CaLaAg (I4mm)
functional: r²SCAN
nearest neighbours (Ca–Ag): 3.19 Å
nearest neighbours (La–Ag): 3.25 Å

SrCrIrO₆ (P312)
functional: r2SCAN shifted to the HSE06 gap
direct absorption at 589 nm: 44 per μm

Pd5Pt2Cu (I4/mmm)
functional: r²SCAN
field gradient Vzz (Pt): -1.55 ×10²¹ V/m²
field gradient's asymmetry (Pt): 0.00

Pd₇Cu₂ (C2/m)
functional: r2SCAN + spin-orbit coupling
magnetic anisotropy constant: 0.56 MJ/m³
magnetic anisotropy energy: 0.064 meV per magnetic atom

double-layer CoPS₃
functional: r2SCAN+rVV10
remark: this method failed a lab check: work of separation
work of separation: 0.278 J/m²

EuAuIn2 (Cmcm)
functional: r2SCAN+U
Curie temperature: 28 K
mean field temperature: 33 K
Curie Weiss temperature: 33 K
magnon bandwidth: 5.0 meV

Fe₂Co₅Si (Pbam)
functional: r2SCAN + spin-orbit coupling
magnetic anisotropy constant: 0.18 MJ/m³
magnetic anisotropy energy: 0.014 meV per magnetic atom
magnetic anisotropy field: 0.26 T
magnetic hardness parameter: 0.27
bound on the energy product: 306 kJ/m³

KAu₄In₂ (I4/mcm)
functional: r²SCAN
quadrupole coupling size (Au): 238 MHz
highest NQR line (Au): 136 MHz

Rb₂Fe₂Cl₇ (C2/m)
functional: HSE06
sizes of the largest moments within atomic spheres (Fe): 3.74 μB
sizes of the largest moments within atomic spheres (Cl): 0.14 μB

MgZn₂N₂ (P3̄m1), point defect Fe_Mg
functional: r2SCAN with HSE06 band edges
remark: further charges may be stable
transition level below conduction band (+1/0): 0.20 eV

Cu₂CdGeTeSe₃ (Cm)
functional: r2SCAN+rVV10
rms displacement at 298 K (Se, a): 0.108 Å
rms displacement at 298 K (Se, b): 0.108 Å
rms displacement at 298 K (Se, c): 0.105 Å

SrGa₂O₄ (strontium gallate) (P2₁/c), point defect Gaᵢ, at the chemical potential limit most favorable to the defect
functional: r2SCAN with HSE06 band edges
remark: further charges may be stable
formation energy with Fermi level in mid gap: 0.19 eV